DFT results

Pb₂CN₂BrCl (Cm, No. 8) by DFT (PBEsol) → electron band mass 0.66 m_e
SrInBF₆ (P1, No. 1), 2D slab, 2L by rVV10 → electron band mass 0.67 m_e
Cd₄ZnSTe₂Se₂ (C2, No. 5) by DFT (PBEsol) → electron band mass 0.06 m_e
Li₆AsPS₂Se₆ (Cm, No. 8) by DFT (r2SCAN) → electron band mass 1.10 m_e
Sb₂S₂Te (R3m, No. 160), 2D slab, 2L by rVV10 (remark: doubtful: the gap is so narrow that the bands may be inverted) → electron band mass 0.12 m_e
AsPN2F4 (Cm) by TASK → electron band mass 1.73 m_e
La₂NiTiO₆ (P2₁/c, No. 14) by DFT (r2SCAN) (remark: doubtful) → electron band mass 1.28 m_e
H₄AlInCl₁₀ (P1, No. 1) by r2SCAN+D3(BJ) → electron band mass 1.29 m_e
CaBi2O4 (R-3m), sheet, 1 layer by DFT-LDA → electron band mass 2.08 m_e
KSnFI₂ (P2₁/m, No. 11), 2D slab, 1 ML by r2SCAN+D3(BJ) → electron band mass 0.39 m_e
Y₅ScN₆ (C2/m, No. 12) by DFT (r2SCAN) (remark: doubtful) → electron band mass 0.22 m_e
Ca₃MgNb₂N₆ (P1, No. 1) by DFT (PBEsol) → electron band mass 0.69 m_e
BSeS (P-1, No. 2) by DFT (r2SCAN) (remark: doubtful) → electron band mass 2.50 m_e
Sr4MgZnSb2As2 (Cm) by DFT (r2SCAN) → electron band mass 0.17 m_e
Sn5S2Se8 (C2/m), sheet, 2 layers by r2SCAN+D3(BJ) (remark: doubtful) → electron band mass 0.33 m_e
In2Ga2B4AsP7 (P1) by DFT (PBEsol) (remark: doubtful: the gap is so narrow that the bands may be inverted) → electron band mass 0.38 m_e